Pt_Mo in free-standing monolayer 2H-MoSe2 by DFT-HSE06 (remark: such values missed their lab check) -> ε(+2/+1) − Ev -0.36 eV, Ec − ε(+2/+1) 2.34 eV, (+2/+1) transition level referenced to vacuum -6.08 eV, ε(+1/0) − Ev 0.38 eV, Ec − ε(+1/0) 1.60 eV, (+1/0) transition level referenced to vacuum -5.35 eV
H2O_ads + O_ads → 2 OH_ads on the (111) surface of molybdenum by RPBE//rev-vdW-DF2 (remark: a lower minimum lies just before the saddle; the top lies below the separated reactants or products) -> barrier height from the separately adsorbed reactants -0.35 eV
missing O atom near the interface of amorphous Al2O3 with amorphous SiO2, 4.4 Å into the amorphous Al2O3 from interface 1, at a site bonded to 3 Al by DFT-HSE06 (remark: one site in one model; a metastable level; the glass itself may hold the carrier; this method missed its lab check; includes rebonding) -> vertical CTL (-2 → -1) referenced to the VBM of a-Al2O3 3.29 eV, structural relaxation energy after vertical charging, q = -2 to q = -1 1.92 eV, mass-weighted distortion ΔQ (-1/-2) 14.9 amu^½ Å
non-crystalline In–Ga–Zn oxide with [In]:[Ga]:[Zn] = 2:2:1, O atom (bonded to 3 In; 3.75 Å from the defect) at interstitial H (charge -1; as a hydroxyl; nearest metals Zn at 2.6 Å, In at 2.7 Å, In at 2.8 Å, In at 3.0 Å and Ga at 3.2 Å) by DFT-r2SCAN (remark: such values missed their lab check; a learned potential made the glass; metals trap two of the electrons, and in HSE06 such forms are almost never as stable as charge +1; includes a lasting rearrangement of the glass) -> ¹⁷O NMR quadrupolar coupling parameter C_Q 5.26 MHz, electric-field-gradient (EFG) asymmetry η 0.41
one Ru adatom at the triangular-microfaceted B step of the Co(0001) surface by RPBE (remark: the same calculation in r2SCAN+rVV10 missed its lab check on metal adatoms) -> step-foot adsorption energy, E_ads = E(slab+atom) − E(slab) − E(atom) -4.930 eV
gas-phase dissociative electron attachment e⁻ + InMe2(SiMe3) → InMe2⁻ + SiMe3 by PBE0-D3(BJ)//ωB97X-D3(BJ) (remark: not checked against measurements) -> thermochemical onset at 0 K 1.39 eV
dehydrated a-SiO2 (1.4 free OH nm⁻², strained and exposed Si), reaction Hf(NMe2)4 → HfC4H12N2* + C2H6N* + C2H6N* (Hf(NMe2)4 = tetrakis(dimethylamido)hafnium) at a full inhibitor layer of butanethiol (bound by BuSH → C4H9S* + H*; 0.7 per nm²), 1.45 nm² cell, gas at 10 Pa by transition-state theory on r²SCAN+rVV10 (remark: not checked against measurements; an unconfirmed saddle; one patch of a glass that a learned potential made; the product can fall back, so it assumes a further step that takes 1 s; the slab has a lower form; with estimated vibrations) -> log10 of the net turnover frequency in s⁻¹ at 150 °C, neglecting competing reactions -1.3, log10 of the net turnover frequency in s⁻¹ at 250 °C, neglecting competing reactions -2.1, log10 of the net turnover frequency in s⁻¹ at 350 °C, neglecting competing reactions -5.1
clean monoclinic HfO2(001), ordered monolayer of the carboxylic acid C12H24O2 (R-COOH → RCOO* + H*, R = undecyl, H* on a surface anion) by BEEF-vdW on rev-vdW-DF2 geometries (remark: not checked against measurements; a small difference, which magnifies errors; at one density or more, includes a rearrangement of the surface) -> differential reaction energy per molecule from 2.53 to 3.79 molecules/nm² (negative = favorable) -1.9 eV
reaction 3 Pt(CH2CHCH2)2(g) + SiH2Cl2(g) → Pt3Si(s) + 3 CH3CHCH2(g) + 3/2 C2H4(g) + 3 C2H2(g) + 2 HCl(g) by CCSD(T) with measured sublimation enthalpies and rev-vdW-DF2's formation energy of the solid -> reaction enthalpy at 298 K 0.78 eV
bare Cu(111), reaction Ru(dmbd)(CO)3 → Ru(CO)3* + dmbd* (Ru(dmbd)(CO)3 = tricarbonyl(2,3-dimethylbutadiene)ruthenium) at a full inhibitor layer of pyridine (bound by pyridine → C5H4N* + ½ H2; 4.7 per nm²), 1.48 nm² cell, gas at 10 Pa by transition-state theory on optB88-vdW//r²SCAN+rVV10 (remark: not checked against measurements; a surface atom is drawn up, over an unknown barrier; from a constrained structure, not a true saddle; the final products' energy is unknown; with estimated vibrations) -> log10 of the net turnover frequency in s⁻¹ at 150 °C, neglecting competing reactions -37.0, log10 of the net turnover frequency in s⁻¹ at 250 °C, neglecting competing reactions -30.6, log10 of the net turnover frequency in s⁻¹ at 350 °C, neglecting competing reactions -26.2
a-TiO2 with a surface OH coverage of 4.1 per nm², tricarbonyl(trimethylenemethane)ruthenium adsorbed on a full inhibitor layer of acetylacetone (enol) (bound by Hacac + OH* → C5H7O2* + H2O; 2.0 per nm²), 1.46 nm² cell, gas at 10 Pa by transition-state theory on rev-vdW-DF2//r²SCAN+rVV10 (remark: not checked against measurements; one patch of a glass that a learned potential made; with estimated vibrations) -> log10 of the equilibrium site occupancy (fraction of sites) by the intact molecule at 250 °C, neglecting reactions -7.7
near-interface O vacancy in a-Al2O3/β-Ga2O3(-201), 1.0 Å into the amorphous Al2O3 from interface 2, total charge +1, reaction: H in the O vacancy → the vacancy + H on a nearby anion by DFT-r2SCAN (remark: one path at one site in one model; not checked against measurements) -> forward energy barrier 3.01 eV, reverse reaction barrier 0.14 eV, reaction energy, ΔE 2.86 eV
rhenium [P63/mmc], 1/3[-12-10](10-10) slip, under 2% tensile biaxial strain in the plane by RPBE on r²SCAN geometries (remark: not checked against measurements) -> unstable SFE with out-of-plane relaxation only 1089 mJ/m²
gas-phase dissociative ionization e⁻ + Si(O)MeCl → SiOCl + CH3⁺ + 2 e⁻ by r²SCAN-D4//ωB97X-D3(BJ) (remark: not checked against measurements) -> thermochemical onset at 0 K 13.52 eV
MoCl5* → MoCl4* + Cl* on Mo-precovered, Si-terminated tetragonal MoSi2(112) (19.4 Mo/nm²), 1.24 nm² cell by harmonic transition-state theory on optB88-vdW//rev-vdW-DF2 (remark: the same calculation in rev-vdW-DF2 missed its lab check on clean surfaces' barriers; the saddle has no imaginary mode on a rigid slab; may be too fast, as any rise to the separated fragments isn't counted; further bonds break past the saddle) -> log10 γ at 300 °C, γ = reaction probability per gas-surface collision 0.0
elementary step CHOH* → CH* + OH* on Al3Sc(111) with mixed Al/Sc termination by harmonic transition-state theory on rev-vdW-DF2 (remark: this method missed its lab check on barriers) -> log10 k_fwd (s⁻¹) at 200 °C 9.7, log10 k_fwd (s⁻¹) at 300 °C 10.4, log10 k_fwd (s⁻¹) at 400 °C 10.8, 300 °C reverse rate constant per site at unit coverages, log10(k/s⁻¹) -2.5
dimer-reconstructed Si(100)-(2×1) surface with each dimer atom capped by one H, etch step F2(g) → F (on a further Si) + F (on the site's own Si and its neighbour Si), with the surface's Si-Si parted (the first reaction of F2 near the Si-H end group's bond of (*Si)2(*SiH)SiH), 1.18 nm² cell by ωB97M-V//r²SCAN+rVV10 (remark: not checked against measurements) -> product energy with respect to the separated reactants -6.06 eV
zinc-blende GaAs [F-43m], Br on As's site by DFT-r2SCAN -> net atomic charge of Br from Bader analysis, defect charge state +2 -0.57 e, net atomic charge of Br from Bader analysis, defect charge state +1 -0.56 e, net atomic charge of Br from Bader analysis, defect charge state 0 -0.60 e
decomposition of adsorbed RuO(CH2CHCHCH2) to adsorbed RuO and adsorbed CH2CHCHCH2 on the Ru(10-11) surface by RPBE//rev-vdW-DF2 (remark: this method puts whole depositions too far uphill) -> energy of reaction with all species adsorbed separately 0.08 eV
a-Si3N4 with 4.3 NH2/nm² and 4.3 NH/nm², reaction N-H* + SiPh(OMe)3 → N-SiPh(OMe)2* + MeOH (SiPh(OMe)3 = trimethoxy(phenyl)silane), 1.16 nm² cell by r²SCAN+rVV10 (remark: one patch of a glass that a learned potential made; the slab has a lower form) -> dTS(H–O) of the bond formed in the reaction 1.26 Å, dTS(Si–N) of the bond formed in the reaction 1.80 Å, N–H separation at the saddle point for the bond that breaks 1.24 Å, Si–O separation at the saddle point for the bond that breaks 2.07 Å, TS imaginary frequency (lower bound) 1090 cm^-1, zero-point energy difference between the transition state and the separated reactants -0.09 eV
clean W(110), (cyclopentadienyl)tris(dimethylamido)hafnium adsorbed on a full inhibitor layer of iodoethane (bound by EtI → C2H4* + I* + ½ H2; 2.7 per nm²), less one molecule per cell,, 1.48 nm² cell by transition-state theory on rev-vdW-DF2//r²SCAN+rVV10 (remark: not checked against measurements; the inhibitors move aside, over an unknown barrier; the reference layer relaxed to a lower form; with estimated vibrations) -> activation energy for molecular desorption from the Arrhenius equation at 250 °C 1.18 eV, lg(k_des/s⁻¹), molecular desorption, T = 150 °C 10.0, lg(k_des/s⁻¹), molecular desorption, T = 250 °C 12.7
the gas-phase reaction AlEt3(PMe3) → AlEt3 + PMe3 by CCSD(T)//PBE0-D3(BJ) -> BDE_298 94.6 kJ mol⁻¹
Li2Sr3 [P42/mnm], r2SCAN structure by DFT-r2SCAN (remark: the structure isn't fully relaxed) -> ballistic conductance per unit area across the (001) plane 0.225 ×10¹⁵ S/m², ballistic conductance per unit area across the (100) plane 0.226 ×10¹⁵ S/m², ballistic conductance per unit area across the (110) plane 0.210 ×10¹⁵ S/m², ballistic conductance per unit area across the (101) plane 0.237 ×10¹⁵ S/m², ballistic conductance per unit area across the (111) plane 0.230 ×10¹⁵ S/m²
the reaction CH3CO* → CH3* + CO* on Ir(111) by r²SCAN+rVV10//rev-vdW-DF2 (remark: not checked against measurements) -> energy of reaction with all species adsorbed separately -0.54 eV
HZO [Pc], Pt at the Hf position, an ordered alloy, in its lowest form at each charge by DFT-r2SCAN (remark: the supercell may bias an open shell's anisotropy; not checked against measurements) -> lowest eigenvalue of the elastic dipole tensor in charge state -1, with the Fermi level at the VBM (positive for lattice expansion) -2.6 eV, middle principal elastic dipole moment at charge -1, Fermi level at VBM (sign convention: positive expands the crystal) 1.2 eV, most positive principal value of the elastic dipole tensor for charge state -1, Fermi level pinned at the VBM (positive for an expansive defect) 8.4 eV
gaseous Ti(NMe2)2, name: bis(dimethylamido)titanium by binary-encounter-Bethe (BEB) theory on Hartree-Fock orbitals with an ωB97M-V threshold (remark: not checked against measurements; Hartree-Fock's electronic state may differ from DFT's) -> maximum total EI cross section 19.9 Å², electron energy E_max at peak ionization cross section 74 eV
a-InGaZnO4 model prepared by cooling at 270 K/ps, Zn atom (bonded to 4 O; 3.35 Å from the defect) at an O vacancy holding two H (charge 0; as two H on metals; the missing O was bonded to 2 In and 2 Zn; nearest metals Zn at 1.8 Å, Zn at 2.0 Å, In at 2.2 Å, Ga at 3.4 Å and Ga at 3.5 Å) by DFT-r2SCAN (remark: not checked against measurements; a learned potential made the glass; includes a lasting rearrangement of the glass; with the core hole its sign may differ) -> initial-state Zn 1s binding energy relative to the average for zinc in the defect-free film 0.39 eV, initial-state Zn 1s core-level shift (CLS) from the same atom's binding energy in the pristine structure -0.09 eV
the aqueous equilibrium [ZrCl4(H2O)2] + Cl⁻ ⇌ [ZrCl5(H2O)]⁻ + H2O by PBE0-D3(BJ)/SMD//B3LYP-D4 with no outer waters (remark: the same calculation in ωB97M-V/SMD missed its lab check; the method's mean absolute error on like measurements is 8.8 log units) -> log K for binding at 25 °C 8.6
N_O in amorphous In-Zn oxide (In:Zn = 1:2), at an O site originally bonded to Zn at 2.02 Å, Zn at 2.04 Å, In at 2.09 Å, In at 2.16 Å, Fermi level at the conduction band minimum, against ½N2 and ½O2 by DFT-HSE06 (remark: a learned potential made the glass; not checked against measurements, and a related check on crystals missed; a single hole may be bound too weakly; one site in one model) -> E_f (q = 0) 4.86 eV
single Cl atom on a freestanding h-BN monolayer with one B vacancy, where it lands by r²SCAN+rVV10 -> highest harmonic vibrational frequency of the guest (sheet fixed) 416 cm^-1, ω_harm of the guest (2nd highest mode, fixed sheet) 170 cm^-1, 3rd highest harmonic vibrational frequency of the guest (sheet fixed) 111 cm^-1
NO(ads) layer on TaN(10-11) (ε phase, N-term.), 1.12 nm² cell by optB88-vdW//rev-vdW-DF2 (remark: not checked against measurements) -> ΔE_ads per adsorbate (mean, 0.9 nm^-2, negative = exothermic) -4.46 eV, ΔE_ads per adsorbate (mean, 1.8 nm^-2, negative = exothermic) -4.48 eV, ΔE_ads per adsorbate (mean, 2.7 nm^-2, negative = exothermic) -4.36 eV, ΔE_ads per adsorbate (mean, 3.6 nm^-2, negative = exothermic) -4.24 eV, ΔE_ads per adsorbate (mean, 4.5 nm^-2, negative = exothermic) -3.78 eV
*CH3CH2CH2C → *CH3CH2CHC + *H on the Al/Rh-terminated RhAl(110) facet by harmonic transition-state theory on r²SCAN+rVV10//rev-vdW-DF2 (remark: the same calculation in rev-vdW-DF2 missed its lab check on barriers) -> log10 k_fwd (s⁻¹) at 200 °C 8.5, log10 k_fwd (s⁻¹) at 300 °C 9.2, log10 k_fwd (s⁻¹) at 400 °C 9.7, 300 °C reverse rate constant per site at unit coverages, log10(k/s⁻¹) 6.2